TiSb(PO4)3 in R3c | r2SCAN | electron DOS mass m_de 2.5 mₑ | effective density of states at the conduction band edge at room temperature 9.7e+19 cm^-3 | spacing of the two lowest CBs 0.00 eV | effective hole mass 2.6 mₑ | valence band DOS mass 2.6 mₑ | 300 K effective density of valence-band states N_V 1e+20 cm^-3
RaAgTeF in P4/nmm | r²SCAN+rVV10 | electron DOS mass m_de 0.24 mₑ | effective density of states at the conduction band edge at room temperature 2.9e+18 cm^-3 | spacing of the two lowest CBs 0.30 eV | effective hole mass 0.66 mₑ | valence band DOS mass 2.3 mₑ | 300 K effective density of valence-band states N_V 9e+19 cm^-3
MnTi2O5 in #15 | r²SCAN+U | electron DOS mass m_de 2.5 mₑ | effective density of states at the conduction band edge at room temperature 9.9e+19 cm^-3 | energy of the next same-spin conduction band above the lowest conduction band 0.11 eV | effective hole mass 3.2 mₑ | valence band DOS mass 7.2 mₑ | 300 K effective density of valence-band states N_V 4.9e+20 cm^-3
K2NaUSe4 in #10 | r²SCAN+rVV10 | electron DOS mass m_de 9.2 mₑ | effective density of states at the conduction band edge at room temperature 7e+20 cm^-3 | energy of the next same-spin conduction band above the lowest conduction band 0.00 eV | effective hole mass 2.7 mₑ | valence band DOS mass 3.6 mₑ | 300 K effective density of valence-band states N_V 1.7e+20 cm^-3
KNaAg2Se2 in #164 | r²SCAN+rVV10 | electron DOS mass m_de 0.11 mₑ | effective density of states at the conduction band edge at room temperature 9e+17 cm^-3 | spacing of the two lowest CBs 0.88 eV | effective hole mass 0.44 mₑ | valence band DOS mass 1.0 mₑ | 300 K effective density of valence-band states N_V 2.7e+19 cm^-3
BaMgHF3 in Cmcm | r2SCAN | electron DOS mass m_de 2.5 mₑ | effective density of states at the conduction band edge at room temperature 9.6e+19 cm^-3 | spacing of the two lowest CBs 0.58 eV | effective hole mass 1.8 mₑ | valence band DOS mass 2.9 mₑ | 300 K effective density of valence-band states N_V 1.3e+20 cm^-3
YSiO in #166 | r2SCAN | electron DOS mass m_de 3.2 mₑ | effective density of states at the conduction band edge at room temperature 1.4e+20 cm^-3 | spacing of the two lowest CBs 0.41 eV | effective hole mass 0.94 mₑ | valence band DOS mass 1.9 mₑ | 300 K effective density of valence-band states N_V 6.4e+19 cm^-3
C40 CrSi2 in P6222 | r2SCAN | electron DOS mass m_de 2.0 mₑ | effective density of states at the conduction band edge at room temperature 7.3e+19 cm^-3 | spacing of the two lowest CBs 0.17 eV | effective hole mass 1.2 mₑ | valence band DOS mass 2.7 mₑ | 300 K effective density of valence-band states N_V 1.1e+20 cm^-3; vs experimental value: hole mass = 3.2 m_e (C40, density-of-states)
Ca3Si2P4 in P21/c | r2SCAN | electron DOS mass m_de 1.5 mₑ | effective density of states at the conduction band edge at room temperature 4.4e+19 cm^-3 | spacing of the two lowest CBs 0.00 eV | effective hole mass 0.75 mₑ | valence band DOS mass 0.83 mₑ | 300 K effective density of valence-band states N_V 1.9e+19 cm^-3
CuInGa4Te8 in P-42m | r²SCAN+rVV10 | electron DOS mass m_de 0.46 mₑ | effective density of states at the conduction band edge at room temperature 7.8e+18 cm^-3 | spacing of the two lowest CBs 0.00 eV | effective hole mass 0.58 mₑ | valence band DOS mass 2.2 mₑ | 300 K effective density of valence-band states N_V 8.2e+19 cm^-3
CsMg4P3 in P4/mmm | r²SCAN+rVV10 | electron DOS mass m_de 0.39 mₑ | effective density of states at the conduction band edge at room temperature 6.1e+18 cm^-3 | spacing of the two lowest CBs 0.66 eV | effective hole mass 1.4 mₑ | valence band DOS mass 3.4 mₑ | 300 K effective density of valence-band states N_V 1.5e+20 cm^-3
α-bismuth(I) bromide | r²SCAN+rVV10 | electron DOS mass m_de 0.32 mₑ | effective density of states at the conduction band edge at room temperature 4.6e+18 cm^-3 | spacing of the two lowest CBs 0.01 eV | effective hole mass 0.62 mₑ | valence band DOS mass 0.68 mₑ | 300 K effective density of valence-band states N_V 1.4e+19 cm^-3